{"compound": "an isolated pair of neutral H and Cs atoms", "system": "lowest electronic state found, relative to the separate atoms", "method": "scalar-relativistic LDA", "remark": "not checked against measurements", "two-body interaction energy at 1.2 Å separation [eV]": 7.367, "two-body interaction energy at 1.3 Å separation [eV]": 4.730, "two-body interaction energy at 1.4 Å separation [eV]": 2.846, "two-body interaction energy at 1.5 Å separation [eV]": 1.468, "two-body interaction energy at 1.6 Å separation [eV]": 0.445, "two-body interaction energy at 1.8 Å separation [eV]": -0.887}
{"compound": "free pair of neutral potassium and platinum atoms", "system": "lowest electronic state found, relative to the separate atoms", "method": "scalar-relativistic MP2", "remark": "not checked against measurements", "two-body interaction energy at 0.9 Å separation [eV]": 232.6}
{"compound": "free pair of neutral sulfur and vanadium atoms", "system": "lowest electronic state found, relative to the separate atoms", "method": "scalar-relativistic CCSD(T)", "remark": "not checked against measurements", "two-body interaction energy at 0.2 Å separation [eV]": 7154.7, "two-body interaction energy at 0.25 Å separation [eV]": 4596.4, "two-body interaction energy at 0.3 Å separation [eV]": 3044.7, "two-body interaction energy at 0.35 Å separation [eV]": 2069.5, "two-body interaction energy at 0.4 Å separation [eV]": 1459.2, "two-body interaction energy at 0.45 Å separation [eV]": 1064.1}
{"compound": "free pair of neutral nickel and copper atoms", "system": "lowest electronic state found, relative to the separate atoms", "method": "scalar-relativistic r2SCAN", "remark": "not checked against measurements", "two-body interaction energy at 2 Å separation [eV]": -1.837}
{"compound": "free pair of neutral yttrium and mercury atoms", "system": "lowest electronic state found, relative to the separate atoms", "method": "scalar-relativistic PBE0", "remark": "not checked against measurements", "two-body interaction energy at 1.4 Å separation [eV]": 50.32, "two-body interaction energy at 1.5 Å separation [eV]": 34.40, "two-body interaction energy at 1.6 Å separation [eV]": 23.74, "two-body interaction energy at 1.8 Å separation [eV]": 11.49, "two-body interaction energy at 2 Å separation [eV]": 5.529, "two-body interaction energy at 2.2 Å separation [eV]": 2.571}
{"compound": "an isolated pair of neutral Li and Kr atoms", "system": "lowest electronic state found, relative to the separate atoms", "method": "scalar-relativistic LDA", "remark": "not checked against measurements", "two-body interaction energy at 0.35 Å separation [eV]": 674.1, "two-body interaction energy at 0.4 Å separation [eV]": 497.5, "two-body interaction energy at 0.45 Å separation [eV]": 370.7, "two-body interaction energy at 0.5 Å separation [eV]": 278.5, "two-body interaction energy at 0.6 Å separation [eV]": 163.5, "two-body interaction energy at 0.7 Å separation [eV]": 102.5}
{"compound": "free pair of neutral manganese and iridium atoms", "system": "lowest electronic state found, relative to the separate atoms", "method": "scalar-relativistic CCSD(T)", "remark": "not checked against measurements; lacks spin-orbit coupling, which matters here", "two-body interaction energy at 1.6 Å separation [eV]": 5.418, "two-body interaction energy at 2 Å separation [eV]": -0.884}
{"compound": "an isolated pair of neutral Cl and Sb atoms", "system": "lowest electronic state found, relative to the separate atoms", "method": "scalar-relativistic MP2", "remark": "not checked against measurements", "two-body interaction energy at 0.9 Å separation [eV]": 219.0, "two-body interaction energy at 1 Å separation [eV]": 145.7, "two-body interaction energy at 1.1 Å separation [eV]": 98.66, "two-body interaction energy at 1.2 Å separation [eV]": 66.69, "two-body interaction energy at 1.3 Å separation [eV]": 44.26, "two-body interaction energy at 1.4 Å separation [eV]": 28.49}
{"compound": "an isolated pair of neutral N atoms", "system": "lowest electronic state found, relative to the separate atoms", "method": "scalar-relativistic CCSD(T)", "remark": "not checked against measurements", "two-body interaction energy at 0.25 Å separation [eV]": 761.1, "two-body interaction energy at 0.35 Å separation [eV]": 374.7, "two-body interaction energy at 0.4 Å separation [eV]": 274.8, "two-body interaction energy at 0.45 Å separation [eV]": 197.9, "two-body interaction energy at 0.5 Å separation [eV]": 139.2, "two-body interaction energy at 0.6 Å separation [eV]": 64.03}
{"compound": "an isolated pair of neutral Ti atoms", "system": "lowest electronic state found, relative to the separate atoms", "method": "scalar-relativistic MP2", "remark": "not checked against measurements", "two-body interaction energy at 0.6 Å separation [eV]": 535.3, "two-body interaction energy at 0.7 Å separation [eV]": 290.2, "two-body interaction energy at 0.8 Å separation [eV]": 165.5, "two-body interaction energy at 0.9 Å separation [eV]": 103.1, "two-body interaction energy at 1 Å separation [eV]": 62.43, "two-body interaction energy at 1.1 Å separation [eV]": 36.64}
{"compound": "free pair of neutral germanium and strontium atoms", "system": "lowest electronic state found, relative to the separate atoms", "method": "scalar-relativistic PBE0", "remark": "not checked against measurements", "two-body interaction energy at 0.3 Å separation [eV]": 7839.7, "two-body interaction energy at 0.35 Å separation [eV]": 5276.1, "two-body interaction energy at 0.4 Å separation [eV]": 3680.1, "two-body interaction energy at 0.45 Å separation [eV]": 2620.8, "two-body interaction energy at 0.5 Å separation [eV]": 1927.6, "two-body interaction energy at 0.6 Å separation [eV]": 1080.2}
{"compound": "free pair of neutral vanadium and nickel atoms", "system": "lowest electronic state found, relative to the separate atoms", "method": "scalar-relativistic Hartree-Fock", "remark": "not checked against measurements", "two-body interaction energy at 0.5 Å separation [eV]": 1102.2, "two-body interaction energy at 0.6 Å separation [eV]": 562.1, "two-body interaction energy at 0.7 Å separation [eV]": 308.2, "two-body interaction energy at 0.8 Å separation [eV]": 180.7, "two-body interaction energy at 0.9 Å separation [eV]": 110.2, "two-body interaction energy at 1 Å separation [eV]": 68.31}